Simulation summary

* reaction of [Ni(H₂O)₆]²⁺ with C₆H₄O₂²⁻ in water to give [Ni(C₆H₄O₂)(H₂O)₄] and 2 H₂O, ligand, in any protonation state: catecholate: LC-ωPBE-D3(BJ)/SMD//B3LYP-D4 with no outer waters (remark: the same calculation in ωB97M-V/SMD missed its lab check; the method's mean absolute error on like measurements is 8.8 log units; a structure keeps a stray imaginary mode) log10 of the binding constant at 25 °C 26.7
* added hydrogen atom in amorphous Ta₂N, mean over cells, without zero-point energy: RPBE on rescaled r2SCAN geometries (remark: not checked against measurements; a learned potential made the glass) solution energy at the most stable site (per atom, from H2 gas) -0.40 eV
* AlNi (Pm3̄m, cubic), in shear on (123) along [-1-11], other stresses relaxed: r²SCAN true shear stress (at 36.8% shear strain) 8.51 GPa, true shear stress (at 38.5% shear strain) 8.47 GPa, true shear stress (at 42% shear strain) 8.46 GPa, true shear stress (at 45.5% shear strain) 8.27 GPa
* a-In-Zn-O (cation ratio In:Zn = 1:2), In atom (neighbours O at 2.13, 2.13, 2.17, 2.20, 2.25 and 2.35 Å; nearest metal Zn at 3.11 Å; 5.24 Å from the defect) at an O vacancy holding one H (charge 0; as H on metal; the missing O was bonded to 3 Zn; nearest metals Zn at 1.6 Å, Zn at 1.7 Å, Zn at 2.8 Å, Zn at 3.1 Å and In at 3.2 Å): r²SCAN (remark: not checked against measurements; a learned potential made the glass; this method's Ga and In couplings were 30 to 70% too small in two measured radicals; the isotropic part lacks core polarization; this form is never the stable one in HSE06) isotropic ¹¹⁵In hyperfine coupling 27.4 MHz, principal ¹¹⁵In hyperfine value (smallest in size) 26.6 MHz, principal ¹¹⁵In hyperfine value (middle in size) 26.7 MHz, principal ¹¹⁵In hyperfine value (largest in size) 28.8 MHz
* bare GaN(10-10), reaction MoO2Cl2 → MoO2Cl* + Cl* (dissociative adsorption), 0.99 nm² cell: transition-state theory on rev-vdW-DF2//r2SCAN+rVV10 (remark: r2SCAN+rVV10 missed its lab check on barriers; a higher saddle may lie on the way; the saddle covers only a later part of the step; the saddle may be that of another motion) log10 of the rate constant of crossing the barrier in s⁻¹ (from the start of the path, 100 °C) 5.8, log10 of the rate constant of crossing the barrier in s⁻¹ (from the start of the path, 200 °C) 7.2, log10 of the rate constant of crossing the barrier in s⁻¹ (from the start of the path, 300 °C) 8.1, log10 of the rate constant of crossing the barrier in s⁻¹ (from the start of the path, 400 °C) 8.7
* AlMe2(OiPr) adsorbed on Mo(110), with half a layer of O in threefold hollows (2×1), coverage 0.89 per nm², intact: rev-vdW-DF2 (remark: at best metastable, as a reacted form is lower in r2SCAN+rVV10) shortest bond from adsorbate Al to surface O 1.87 Å
* clean strained Ge(001)-(2×1), ε∥ = −1.5%, reaction Si2H6(g) → SiH3* + SiH3* (dissociative adsorption; the two halves go to the two atoms of one dimer) at whichever two nearby dimer atoms give the lowest path (bare Ge and bare Ge), 2.48 nm² cell: transition-state theory on r2SCAN+rVV10 (remark: this method missed its lab check on barriers) log10 of the rate of crossing the barrier in s⁻¹ (from the gas at 1 Torr, per free site, 300 °C) -1.8, log10 of the rate of crossing the barrier in s⁻¹ (from the gas at 1 Torr, per free site, 400 °C) -1.3, log10 of the rate of crossing the barrier in s⁻¹ (from the gas at 1 Torr, per free site, 500 °C) -0.8, log10 of the rate constant of crossing the barrier in s⁻¹ (from the adsorbed state, 300 °C) 4.8, log10 of the rate constant of crossing the barrier in s⁻¹ (from the adsorbed state, 400 °C) 5.9, log10 of the rate constant of crossing the barrier in s⁻¹ (from the adsorbed state, 500 °C) 6.8
* AlN, silver-for-aluminum substitution (Ag_Al): HSE06 zero phonon line (electron capture at charge -1) 3.12 eV, relaxation energy (electron capture at charge -1) 0.60 eV, mean phonon energy (electron capture at charge -1) 76 meV, lower bound on the Huang Rhys factor (electron capture at charge -1) 7.9, classical barrier to nonradiative capture (electron capture at charge -1) 2.63 eV, emission peak if radiative (electron capture at charge -1) 2.52 eV
* atomic H adsorbed on Ir(111) precovered with 5.8 I per nm², 1.03 nm² cell: RPBE//rev-vdW-DF2 (remark: the same calculation in rev-vdW-DF2 missed its lab check on clean surfaces) formation energy (against H2(g)) -0.31 eV, change in adsorption energy from the clean surface (positive if weaker) 0.07 eV
* clean Cu(110) surface after uptake of 11.2 I atoms/nm², 0.72 nm² cell: r2SCAN+rVV10 (remark: a rebuilt layer, which a real surface needn't reach; from a provisional projection) mean ICOHP of the intact back bonds to Cu before the modification (surface Cu bonded to 1 I of the added atoms) -0.84 eV, mean ICOHP of the intact back bonds to Cu after the modification (surface Cu bonded to 1 I of the added atoms) -0.85 eV
* amorphous InGaZnO4 (cooled at 3 K/ps), O atom (bonded to 3 In; 2.48 Å from the defect) at interstitial H (charge -1; as H on metal; nearest metals Zn at 1.6 Å, Zn at 1.9 Å, In at 2.5 Å, Zn at 2.7 Å and In at 2.8 Å): r²SCAN (remark: such values missed their lab check; a learned potential made the glass; usually not the lowest form at this charge; includes a lasting rearrangement of the glass) quadrupole coupling C_Q of ¹⁷O 5.08 MHz, field-gradient asymmetry η 0.38
* hydrogenated amorphous silicon carbide (SiC:H) with 42% H (modelled as Si40C44H60), reaction Si-CH3 + H2O → Si-OH + CH4 of one molecule with one Si-CH3 bond, at one 1.89 Å bond picked for a low product, with the attacked Si bonded to 3 C and 1 Si, and the leaving C to 3 H and 1 Si at angles of 107°, 107° and 119° to the bond, in the product: r2SCAN+rVV10 (remark: the glass is a bond-switching model) distance from the attacked Si to the molecule's O 1.67 Å
* Sb⁺ + SiH₃ dissociation channel of gaseous Sb(SiH₃)⁺: ωB97M-V//ωB97X-D3(BJ) (remark: not checked against measurements; an atom's spin-orbit lowering may be too small) dissociation energy at 0 K 2.65 eV
* TiO₂:Y (rutile, 2 Y_Ti + 1 V_O in 8 f.u.), lowest arrangement found, (001) film at -2% biaxial strain, space group Imm2, the ideal rutile cell's axes a ≤ b: PBEsol on r2SCAN+rVV10 geometries (remark: not checked against measurements) mean Born effective charge of Ti along a 5.18 e, mean Born effective charge of Ti along b 5.18 e, mean Born effective charge of Ti along c 5.89 e, mean Born effective charge of Y along a 4.14 e, mean Born effective charge of Y along b 4.14 e, mean Born effective charge of Y along c 4.69 e
* adsorbate-free Ru (0001) facet, C atom (in C9H9O3Ru; bonded to 2 H, C and Ru, and to Ru of the surface) of the adsorbed product of the step Ru(dmbd)(CO)3 → C9H9O3Ru* + H* (Ru(dmbd)(CO)3 dissociates at a C-H bond of one of the diene's methyls; dmbd = 2,3-dimethylbutadiene), coverage 0.99 per nm²: RPBE ΔSCF on r2SCAN+rVV10 geometries (remark: its lab check passed, but had no case like this; the product may have lower forms) core-level C 1s binding energy (from the Fermi level, calibrated to one measured line) 284.11 eV
* α-cristobalite SiO2(101) with 4.9 single silanols per nm², band of the umbrella of SiH3 bonded to O (one mode per cell) at the reacting site after the step O-H* + SiH3(NiPr2) → O-SiH3* + HNiPr2, 1.6 nm² cell: rev-vdW-DF2 (remark: such values missed their lab check in r2SCAN+rVV10; the product may have lower forms) harmonic wavenumber 956 cm-1
* initially bare Si0.5Ge0.5(100), with buckled dimers (p(2×2)), after adsorbing 3.3 Br per nm², reaction Br(g) → Br(surface), 1.23 nm² cell: rev-vdW-DF2//r2SCAN+rVV10 (remark: r2SCAN+rVV10 missed its lab check on metals; one random arrangement of the alloy) mean reaction energy (from zero up to this coverage) -3.28 eV
* F_i point defect near the interface of a-HfO₂ on a-InGa₃Zn₂O₈, 0.1 Å into the amorphous HfO2 from interface 1, bonded to 1 Hf + 1 Zn at charge +1, bonded to 2 Hf + 1 Zn at charge -1: HISS (remark: one site in one model; shallow levels aren't counted) stable charge with the Fermi level at the VBM of amorphous InGa3Zn2O8 1 e, stable charge with the Fermi level at the CBM of amorphous InGa3Zn2O8 -1 e
* HfO₂ (monoclinic, (001) orientation) on SiO₂ (amorphous), O atom (bonded to 2 Hf at 1.89 to 2.03 Å with an angle of 113°; 4.5 Å from the defect's centre; 0.3 Å into the monoclinic HfO2 from the interface) at an O vacancy with added 2 H (charge 0; 0.3 Å into the amorphous SiO2 from the interface) in a stack: PBEsol ΔSCF on HSE06 geometries (remark: atoms' shifts narrowly missed their lab check; one small model of the interface; atoms move off their sites) core-level O 1s binding-energy shift (relative to the same atom without the defect) 0.09 eV, initial-state part of the O 1s shift (relative to the same atom without the defect) 0.11 eV, final-state (screening) part of the O 1s shift (relative to the same atom without the defect) -0.02 eV
* amorphous Si₃N₄, surface groups: 4.3 NH₂/nm² + 4.3 NH/nm², reaction [C5H7O2]* + Ru(PhEt)(Et-chd) → [C5H7O2]Ru(PhEt)* + Et-chd (Ru(PhEt)(Et-chd) = (1-ethyl-1,4-cyclohexadiene)(ethylbenzene)ruthenium) at a full inhibitor layer of acetylacetone (enol) (bound by Hacac + NH2* → C5H7O2* + NH3; 3.4 per nm²), 1.16 nm² cell: rev-vdW-DF2//r2SCAN+rVV10 (remark: not checked against measurements; its edge-sharing tetrahedra may be unusually reactive; one patch of a glass that a learned potential made; the slab has a lower form) reaction energy (from the separated reactants to the separated products) 2.20 eV
* the aqueous oxidation of the Si-H bond of Si(AsH2)(SiH3)(OH)-H (a cluster model of silicon with arsenic) by H2O2, 3 further explicit waters, etchant at 1 mol/L, multistep oxidation: ωB97M-V/SMD//B3LYP-D4 (remark: this method missed its lab check) gas-phase electronic part of the Gibbs energy barrier at 25 °C 11.0 kJ/mol, continuum solvation part of the Gibbs energy barrier at 25 °C 54.9 kJ/mol, zero-point part of the Gibbs energy barrier at 25 °C 2.5 kJ/mol, thermal enthalpy part of the Gibbs energy barrier at 25 °C -4.6 kJ/mol, entropic (-TΔS) part of the Gibbs energy barrier at 25 °C 62.8 kJ/mol
* stack of monoclinic HfO2(010) between Mo(110) electrodes with 5.6 more O per nm², interface 2: r²SCAN (remark: one small model of the interface) areal density of Mo-O bonds from electrode to oxide 29.0 per nm², mean length of Mo-O bonds from electrode to oxide 2.20 Å
* B-alloyed AlN in the layered hexagonal phase (layers held flat, 16.7% B on cation sites, ordered in full columns along c), stress-free, Al40B8N48 cell: r2SCAN+rVV10 (remark: the same calculation in HSE06 missed its lab check) theoretical band gap (counting any defect levels) 2.90 eV
* Ruddlesden–Popper Ba₃O₇Zr₂: HSE06 on r2SCAN+rVV10 geometries (remark: functionals give different space groups) theoretical band gap 4.72 eV
* amorphous In-Ga-Zn oxide (In:Ga:Zn = 2:2:1), Zn atom (with a share of the trapped electrons; neighbours O at 1.95, 2.05 and 2.42 Å; nearest metal In at 2.73 Å; 3.73 Å from the defect) at interstitial H (charge -1; as a hydroxyl; nearest metals Ga at 2.3 Å, Ga at 2.8 Å, In at 2.9 Å, Zn at 2.9 Å and In at 3.3 Å): LAK ΔSCF on r2SCAN geometries (remark: not checked against measurements; a learned potential made the glass; metals trap two of the electrons, and in HSE06 such forms are almost never as stable as charge +1; includes a lasting rearrangement of the glass; without the cell's charged background, about 0.2 eV higher per unit of positive charge) core-level Zn 2p binding-energy shift (relative to its element's mean in the defect-free film) -0.32 eV
* β-Ga₂O₃, carbon–fluorine defect pair (C_O–F_O), charge -1, on the O site with 4 Ga at 1.87 to 2.07 Å and the O site with 3 Ga at 1.84 to 1.94 Å: r²SCAN Bader charge of Ga (mean over 2 atoms 1.6 Å from the defect's centre) 1.77 e, Bader charge of O (mean over 2 atoms 2.6 Å from the defect's centre) -1.32 e, Bader charge of Ga (one atom 2.6 Å from the defect's centre) 1.78 e, Bader charge of O (mean over 2 atoms 2.7 Å from the defect's centre) -1.30 e, Bader charge of Ga (one atom 3.1 Å from the defect's centre) 1.94 e, Bader charge of Ga (one atom 3.2 Å from the defect's centre) 1.66 e
* Be/F co-substituted anatase TiO₂ with 1 Be on the Ti sublattice and 2 F on the O sublattice per 8 f.u., lowest arrangement found, stress-free, space group P1: LDA (remark: not checked against measurements) theoretical band gap 2.18 eV
* amorphous Ta2O5 with 4.7 OH per nm², reaction [C2H5O]* + HfCl4 → Cl* + [C2H5O]HfCl3 at a full inhibitor layer of ethanol (bound by EtOH + OH* → C2H5O* + H2O; 4.7 per nm²), 1.27 nm² cell, gas at 10 Pa: transition-state theory on HSE06-D3(BJ)//r2SCAN+rVV10 (remark: not checked against measurements; in the adsorbed product the ligand only bridges to the surface; one patch of a glass that a learned potential made; the slab has a lower form; with estimated vibrations) Arrhenius activation energy of desorption of the gaseous product (250 °C) 1.29 eV, log10 of the rate constant of desorption of the gaseous product in s⁻¹ (250 °C) 6.9
* alpha-AlF₃, interstitial chlorine atom (Clᵢ): DD-RSH-CAM distance from the Cl atom to its nearest neighbour, F (charge +1) 1.82 Å, distance from the Cl atom to its nearest neighbour, F (charge 0) 2.35 Å
* neon–tantalum neutral-atom pair in isolation, lowest electronic state found, classical scattering by the repulsive part of the potential, by centre-of-mass energy: scalar-relativistic Hartree-Fock (remark: not checked against measurements) momentum-transfer cross section (at 100 eV) 3.33 Å², momentum-transfer cross section (at 300 eV) 1.95 Å², momentum-transfer cross section (at 1000 eV) 1.02 Å², momentum-transfer cross section (at 3000 eV) 0.509 Å²
* F⁻ attack on a Ge(OH)₃-SiH₃ cluster representing SiGe with Ge–Si bond rupture in aqueous medium, 3 further explicit waters, etchant at 1 mol/L, associative path: r2SCAN-D4/SMD//B3LYP-D4 (remark: this method missed its lab check) Gibbs energy of the reactant complex relative to the separated reactants (25 °C) 14.2 kJ/mol, Gibbs energy of the first transition state relative to the separated reactants (Ge-F forms, 25 °C) 32.5 kJ/mol, Gibbs energy of the first intermediate relative to the separated reactants (adduct, 25 °C) 24.4 kJ/mol, Gibbs energy of the second transition state relative to the separated reactants (Ge-Si breaks, 25 °C) 134.5 kJ/mol, Gibbs energy of the second intermediate relative to the separated reactants (with the bond broken and a new group on the center, 25 °C) 121.1 kJ/mol, Gibbs energy of the third transition state relative to the separated reactants (H transfer, 25 °C) 118.9 kJ/mol
* single Sb atom on freestanding pristine monolayer 1H-TaS₂: r2SCAN+rVV10 on rev-vdW-DF2 geometries (remark: this method missed its lab check; noisy, as this method makes the sheet falsely magnetic) binding energy (at its deepest site, against the free atom, positive if bound) 1.81 eV, energy relative to the free atom (at the transition state for passing through) 3.31 eV